Simulation summary

| crystal | symmetry | case | theory | result |
|---|---|---|---|---|
| spinel MnSc2S4 | - | - | r2SCAN | modulus of rigidity (G) 30 GPa; Young's modulus of elasticity 79 GPa |
| CuMg2GaS4 | Pmn21 | - | r2SCAN | compression modulus 69 GPa |
| HfZnAl2 | P4/mmm | (212) slab | r2SCAN | E_surf 1.82 J m-2 |
| Zr3GaN | Cmcm | neutral N vacancy, nitrogen-rich environment | r2SCAN | ΔE_f 4.90 eV |
| Cs2AgNdBr6 | Fm-3m | - | r2SCAN, harmonic | lowest Γ-point optical phonon frequency (r2SCAN, negative if imaginary) -19 1/cm; maximum Γ-point phonon frequency ω_max (r²SCAN, no non-analytic term correction) 184 1/cm; minimum r2SCAN phonon frequency at cell-doubling zone-boundary points (negative if imaginary) -17 1/cm; frequency of the leading phonon instability in r²SCAN (negative, 0 if no mode is unstable) -19 1/cm; maximum phonon frequency (r2SCAN) 203 1/cm; ω_tilt of the octahedra in r2SCAN (< 0 if imaginary) -19 1/cm |
| Sr(SCN)2 | C2/c | - | HSE06 | computed bandgap 5.01 eV |
| Ba3W2O9 | R-3c | - | r2SCAN | mass density 7.36 g cm⁻³; energy above the lowest-energy combination of other phases 0 meV/atom; atomization energy per atom 6.32 eV atom⁻¹ |
| Ca9Sn3O2 | P-3m1 | - | r2SCAN | mass density 3.56 g cm⁻³; energy above the lowest-energy combination of other phases 20 meV/atom; atomization energy per atom 3.88 eV atom⁻¹ |